HSE06+D3(BJ) gives Hf3SnS8 (space group P2/m) a computed band gap E_g of 1.36 eV.
MGGAC predicts that a neutral vacancy on the Te sublattice (V(Te)) (site 4 of 5) in Pt₅SSe₄Te₅ (space group P3m1) (45-atom cell) has a density of states within about 0.4 eV of the Fermi energy of 0.301 states/eV per atom.
r²SCAN predicts that a sheet of ZnIn₂S₄ (remark: doubtful) has a workfunction of 6.77 eV.
BEEF-vdW predicts that a substitutional vanadium impurity at the Ta site in TaNb₃Mo (space group P1̄) (1 in 6) has a density of states within about 0.4 eV of the Fermi energy of 1.139 states/eV per atom.
DFT-LDA gives a substitutional P impurity at the N site (P(N)) in Ga₄NAs₂Sb (space group I4̄) (1 in 4) (remark: doubtful: it includes the strain energy of another functional's geometry) a substitution energy E_sub of -0.08 eV.
r²SCAN predicts that F substituting for O (4-fold site) in KLaTi2O6 (space group C2/m) (1 in 18) has a unit-cell edge length a of 11.42 angstrom, a unit cell dimension b of 5.449 angstrom, a c lattice constant of 5.885 angstrom, a ⟨d_NN⟩ (dopant site, 2-fold coordination) of 2.172 angstrom and a relative change in volume per atom of 0.723 %.
HSE predicts that Rh₇Ni₂ (space group P3̄1m) has a density of states within about 0.2 eV of the Fermi energy of 0.681 states/eV per atom, a spin polarization around the Fermi energy of 8.93 % and a largest on-site spin moment of 1.351 Bohr magnetons.
DFT-LDA gives ordered Sr₀.₅Ca₀.₅O (space group P4/mmm) a computed band gap E_g of 3.16 eV.
SCAN0 predicts that a neutral Si-on-Ge antisite defect (Si(Ge)) in ordered Sn₀.₁₂₅Ge₀.₂₅Si₀.₆₂₅ (space group I4̄2m) (32-atom cell) has a computed largest E_g near the Fermi energy of 1.810 eV and a computed HOMO-LUMO gap of 1.810 eV.
HLE17 gives TaCuGe (space group Pnma) a computed band gap E_g of 0.00 eV.
GGA-PBEsol gives the (110) surface of MoCu (space group P4/mmm) (9.0 Å film) a density of states within about 0.2 eV of the Fermi energy of 1.174 states/eV per atom.
r²SCAN predicts that a substitutional Fe impurity at the Pd site (Fe(Pd)) in PtPd₆Ag (space group Fm3̄m) (1 in 24) has a unit-cell edge length a of 7.856 angstrom, a ⟨d_NN⟩ (dopant site, 12-fold coordination) of 2.741 angstrom and a relative change in volume per atom of -0.258 %.
r²SCAN gives Zn substituting for Al (next to 6 Ni) in Pt2Ni2Cu2Al9 (space group P-3m1) (1 in 27) a density of states within about 0.4 eV of the Fermi energy of 0.206 states/eV per atom.
GGA-PBEsol predicts that Mn₂FePtNi₄ (space group Cmmm) (remark: doubtful: it relaxed to a cell whose proportions differ from the given one's by over 8%) has a density of states within about 0.4 eV of the Fermi energy of 1.147 states/eV per atom, a spin polarization around the Fermi energy of 13.63 %, an isotropic shear modulus μ (Hill approximation) of 87.84 GPa, a Hill-averaged Young's modulus of 226.2 GPa, a highest phonon frequency at q = 0 for the cell used in the calculation of 299.1 cm-1 and a largest on-site spin moment of 2.845 Bohr magnetons.
GGA-PBEsol predicts that the (110) surface of RuPtNi₂Al₂ (space group P4mm) (3.9 Å film) has a computed band gap E_g of 0.00 eV.
HSE predicts that Ba₂HfNbO₆ (space group I4/mmm) has a density of states within about 0.4 eV of the Fermi energy of 0.210 states/eV per atom.
PBEsol+DMFT gives the (100) surface of ZrMoO₄ (space group Cmmm) (6.7 Å film) a maximum long-time d-shell magnetic moment in the paramagnetic phase of 1.577 Bohr magnetons and a maximum instantaneous local moment of a d shell of 2.107 Bohr magnetons.
GGA-PBEsol predicts that the (001) surface of InSnSe₃ (space group P1̄) (7.2 Å film) has an average nearest-neighbor distance ⟨d_NN⟩ of 2.555 angstrom, a vertical distance between the film's topmost and bottommost nuclei of 5.912 angstrom and a shortest nearest-neighbor distance of 2.386 angstrom.
SevenNet-l3i5 (machine-learned potential) predicts that La₄CoBi₂ (space group I4/mmm) has an isotropic shear modulus μ (Hill approximation) of 9.34 GPa, a Hill-averaged Young's modulus of 26.40 GPa, an elastic modulus C11 of 66.78 GPa, an elastic modulus C12 of 37.76 GPa, an elastic modulus C13 of 40.72 GPa and an elastic modulus C33 of 88.26 GPa.
HISS gives ScInN2 (space group Pmc21) a computed minimum direct band gap of 3.933 eV and a hole effective mass m_h* harmonically averaged over directions of 1.440 m_e.
rev-vdW-DF2 gives HfZrPtTe₆ (space group P3m1) a density of states within about 0.4 eV of the Fermi energy of 0.285 states/eV per atom.
GGA-PBEsol predicts that PtBiAs (space group P213) has an enthalpy of formation of -0.35 eV/atom.
GGA-PBEsol gives a neutral In vacancy in Mg5ZnIn2 (space group C2/m) (32-atom cell) a density of states within about 0.4 eV of the Fermi energy of 0.404 states/eV per atom.
r2SCAN+D3(BJ) gives a neutral vacancy on the Sb sublattice (V(Sb)) (next to 1 Se and 5 Te) in Sb₂SeTe₂ (space group P2₁/m) (40-atom cell, from the pure elements) (remark: doubtful) a ΔE_f of 1.28 eV.
mBEEF gives the (311) surface of RhIn2 (space group Fm-3m) (11.4 Å film) (remark: doubtful) a density of states within about 0.2 eV of the Fermi energy of 0.542 states/eV per atom.
HISS predicts that a sheet of LiCrBr₄ (space group P2/m) (3 layers) (remark: doubtful) has a hole effective mass m_h* harmonically averaged over directions of 0.964 m_e.
HISS predicts that CuSO₄ (space group P4̄2c) (remark: doubtful: it relaxed to a cell whose proportions differ from the given one's by over 8%) has a largest on-site spin moment of 0.843 Bohr magnetons. Measurements on CuSO4 (Pnma) find an ordered moment of 0.83 μB (for Cu, 4.2 K).
DFT-LDA gives Ga₄AlN₂P₃ (space group R3m) (remark: doubtful: it includes the strain energy of another functional's geometry) an enthalpy of formation of -0.38 eV/atom.
r2SCAN+D3(BJ) gives a substitutional Sb impurity at the Sn site (Sb(Sn)) (site 1 of 2) in Zr₂TiSn₂Se₁₀ (space group P3m1) (1 in 6) a substitution energy E_sub of 0.89 eV.
DFT-LDA gives the (110) surface of MnAuAg (space group I4mm) (9.4 Å film) a density of states within about 0.2 eV of the Fermi energy of 0.546 states/eV per atom, a spin polarization around the Fermi energy of -39.23 % and a largest on-site spin moment of 4.089 Bohr magnetons.
GGA-PBEsol predicts that the (010) surface of InTeS (space group P2₁/c) (10.4 Å film) has a computed band gap E_g of 0.81 eV.
GW (G₀W₀@HSE06) predicts that CsBrF₆ (space group R3̄) has a computed band gap E_g of 7.76 eV.